Relaxed structures from a DFT study of the aqueous cleavage of the Y-O bond of Y(OH)F(H2O)-OY(OH)2(H2O) (a cluster model of Y2O3) by F⁻; 3 further explicit waters

They can include metastable forms and fragments. Learned potentials proposed many of the starting structures.

The products' complex (2 F, 13 H, 9 O and 2 Y atoms, charge -1, singlet), relaxed in B3LYP-D4 in a continuum of water:
26
pbc="F F F"
O -1.235 -0.054 -2.348
Y 0.459 1.261 -1.844
O 1.106 2.457 -3.493
O -0.881 2.455 -0.556
O 1.588 -0.858 -1.732
Y -0.48 -1.419 1.824
O 1.97 1.427 0.016
O 1.565 -0.973 0.84
F -2.554 -1.738 2.36
F -0.026 -3.51 1.951
O -1.087 0.9 1.505
O -1.291 -1.814 -0.443
O 0.181 -0.862 3.845
H -2.105 0.354 -2.455
H 0.707 2.603 -4.36
H 1.881 0.526 0.494
H 1.614 -1.077 -0.734
H -1.84 1.204 2.033
H 1.115 -1.587 -2.161
H 2.331 -1.397 1.254
H -1.305 -1.123 -1.195
H 1.725 2.106 0.662
H -0.593 3.331 -0.26
H -2.141 -2.275 -0.49
H 0.317 -1.47 4.583
H -1.024 1.534 0.706

The reactants' complex (2 F, 13 H, 9 O and 2 Y atoms, charge -1, singlet), relaxed in B3LYP-D4 in a continuum of water:
26
pbc="F F F"
O -2.504 -0.14 3.211
Y -0.95 0.093 1.723
O 1.165 -0.126 2.342
O 0.261 -1.667 -2.611
O -1.229 0.088 -0.5
Y 0.56 0.592 -1.856
O -0.696 1.491 -3.38
O 1.856 -0.605 -0.169
F 2.377 0.893 -2.947
F 0.737 -2.988 -0.496
O -0.724 2.314 1.549
O -0.847 -2.305 1.385
O 0.851 2.469 -0.451
H -2.972 0.541 3.71
H 1.608 0.633 2.746
H 0.429 -2.287 -1.83
H -1.657 1.577 -3.395
H 1.707 -0.371 0.8
H -2.112 0.133 -0.893
H 1.572 -1.552 -0.234
H -0.642 -2.853 2.157
H -0.419 2.832 2.306
H 0.829 -1.975 -3.333
H -0.232 -2.619 0.648
H 0.81 3.349 -0.855
H 0.222 2.482 0.375

A reactant or product on its own (1 F, 7 H, 6 O and 2 Y atoms, singlet), relaxed in B3LYP-D4 in a continuum of water:
16
pbc="F F F"
O -3.064 0.469 2.204
Y -1.342 0.47 0.903
O 0.525 1.394 1.615
O -1.37 0.999 -1.388
O -0.575 -1.43 0.491
Y 1.128 -1.683 -0.68
O 2.313 -0.165 0.66
O 0.512 -0.438 -2.376
F 1.51 -3.735 -1.03
H -3.556 -0.249 2.622
H 0.696 1.836 2.457
H -0.632 0.468 -1.875
H -1.304 1.92 -1.683
H 3.055 0.336 0.291
H 0.439 -0.708 -3.301
H 1.665 0.518 1.09
